* AgBiS$_2$ (I4$_1$/amd): DFT (r2SCAN) V$_{zz}$(Ag) 4.91 ×10²¹ V/m², Ag-site field-gradient asymmetry parameter 0.00, V$_{zz}$(Bi) -7.77 ×10²¹ V/m², Bi-site field-gradient asymmetry parameter 0.00, Bi quadrupolar coupling constant C$_Q$ (absolute value) 79.3 MHz, maximum bismuth nuclear quadrupole resonance (NQR) frequency 13.2 MHz
* SrAg$_{10}$Al$_2$ (Fmmm): DFT (r2SCAN) V$_{zz}$(Sr) -0.94 ×10²¹ V/m², Sr-site field-gradient asymmetry parameter 0.65, Sr quadrupolar coupling constant C$_Q$ (absolute value) 6.96 MHz, maximum strontium nuclear quadrupole resonance (NQR) frequency 1.12 MHz, V$_{zz}$(Al) -0.69 ×10²¹ V/m², Al-site field-gradient asymmetry parameter 0.01